{"compound": "Co5Ni2Si2Ge2", "space_group": "#156", "system": "-1% uniaxial strain along [11-20]", "method": "DFT (PBEsol)", "theoretical energy gap [eV]": 0.00}
{"compound": "Sc3Si", "space_group": "#221", "method": "HSE12", "theoretical energy gap [eV]": 0.00}
{"compound": "ZrSnTe10", "space_group": "#38", "system": "at 2 GPa", "method": "DFT-LDA", "theoretical energy gap [eV]": 0.00}
{"compound": "ZrMoWO8", "space_group": "#8", "system": "at 3 GPa", "method": "MGGAC", "theoretical energy gap [eV]": 3.64}